First-principles data

formula	symmetry	system	theory	remark	result
LuZnSn2	P4/nmm	(100) surface, 6.4 Å film	DFT-PBEsol	-	density of states within about 0.2 eV of the Fermi energy 0.676 states/eV per atom
Nb2 Pd9 V1	P4/mmm, no. 123	substitutional Mo on the Nb site (Mo_Nb), 1-in-4 replacement	DFT-r2SCAN	doubtful: the average over energy may be far from the value at the Fermi level itself, and can even change the other way	density of states within about 0.4 eV of the Fermi energy 0.580 states/eV per atom; spin polarization ratio near the Fermi energy 56.77 %
Ge1 Ni3 Rh4	I4/mmm, no. 139	(100) surface plane, 9.5 Å thick layer	vdW-DF-C09	-	density of states within about 0.2 eV of the Fermi energy 1.611 states/eV per atom; spin polarization ratio near the Fermi energy -16.81 %; largest local spin magnetic moment μ_spin 0.522 Bohr magnetons
Ga3 Pd2 Rh1 Sc3	P-62m, no. 189	(10-10) surface plane, 6.3 Å thick layer	DFT-PBEsol	-	E_vac − EF 3.8 eV
CaF2-type NiSi2	-	substitutional Ti on the Si site (TiSi), 1-in-16 replacement	SCAN	doubtful: it includes the strain energy of another functional's geometry	substitution energy E_sub -0.7 eV
Mg1 O6 Ta2	P4_2/mnm, no. 136	substitutional H on the O site (HO) (site 2 of 2), 1-in-24 replacement	DFT-r2SCAN	doubtful: the moment doesn't fit the electron count, so bands are partly filled on this k-mesh	net μ_spin per cell 0.523 Bohr magnetons; largest local spin magnetic moment μ_spin 0.052 Bohr magnetons
Hf1 N5 Ti3 V1	R3m, no. 160	substitutional Mn on the vanadium site (Mn_V), 1-in-4 replacement	PET-OMat-S (machine-learned potential)	-	substitution energy E_sub 1.5 eV
Mg2GeO4	Pbam	-	MACE-MPA-0+D3(BJ) (machine-learned potential)	-	wavenumber of the lowest-lying optical phonon at the Brillouin zone centre (negative if imaginary) 87.31 cm-1